rutile-type IrO2, neutral point defect V_O, 24-atom supercell by DFT-PBEsol => density of states N(E) averaged over approximately E_F ± 0.4 eV 0.490 states/eV per atom
HfSeTe, point defect Cl_Te in a sheet, doped with 25% chlorine by DFT-PBE (remark: doubtful) => density of states N(E) averaged over approximately E_F ± 0.4 eV 0.320 states/eV per atom
Hf2Zr3NbN6 (space group P3m1), Ta substituting for Zr (site 3 of 3), 16.7% Ta by DFT-r2SCAN => density of states N(E) averaged over approximately E_F ± 0.4 eV 0.263 states/eV per atom
AsSn3Te7Zr (space group No. 8), distant dopant pair by DFT-r2SCAN => density of states N(E) averaged over approximately E_F ± 0.4 eV 0.512 states/eV per atom
Al7Ca2Cu (space group No. 99) by PBE+D4 => density of states N(E) averaged over approximately E_F ± 0.4 eV 0.267 states/eV per atom
Al4CuNi (space group No. 156), point defect Hg_Al (next to 3 Ni), 1/16 substitution by DFT-r2SCAN => density of states N(E) averaged over approximately E_F ± 0.4 eV 0.351 states/eV per atom
RuC2 (space group Pmmn) by DFT-r2SCAN => density of states N(E) averaged over approximately E_F ± 0.4 eV 0.567 states/eV per atom
Ga2Li3 (space group No. 166) by DFT-PBEsol => density of states N(E) averaged over approximately E_F ± 0.4 eV 0.181 states/eV per atom
Ag5O6Pb2 (space group No. 162) by r2SCAN+SOC => density of states N(E) averaged over approximately E_F ± 0.4 eV 0.097 states/eV per atom
SbTeTh (space group No. 129) by AM05 => density of states N(E) averaged over approximately E_F ± 0.4 eV 0.517 states/eV per atom
Ru3Sc2Ti (space group No. 164) by DFT-r2SCAN (remark: doubtful) => density of states N(E) averaged over approximately E_F ± 0.4 eV 0.589 states/eV per atom
cubic Laves phase Co2Ti, point defect Sc_Ti, doped with 25% scandium by DFT-PBEsol => density of states N(E) averaged over approximately E_F ± 0.4 eV 1.357 states/eV per atom
HfSe2Te2W (space group No. 187), point defect Bi_Te, 1/8 substitution by MS2 (remark: doubtful: the cells may differ in a second way, such as a distortion that only some of them made, so their differences needn't come from the stated change) => density of states N(E) averaged over approximately E_F ± 0.4 eV 0.441 states/eV per atom
CSi7 (space group No. 38) by PW91 => density of states N(E) averaged over approximately E_F ± 0.4 eV 0.103 states/eV per atom
Laves phase Bi2Rb, point defect Cd_Bi, doped with 25% cadmium by DFT-r2SCAN (remark: doubtful) => density of states N(E) averaged over approximately E_F ± 0.4 eV 0.474 states/eV per atom
N3Nb2Ti (space group No. 11), vanadium-on-Ti substitution, 1/4 substitution by r2SCAN+D3(BJ) => density of states N(E) averaged over approximately E_F ± 0.4 eV 0.348 states/eV per atom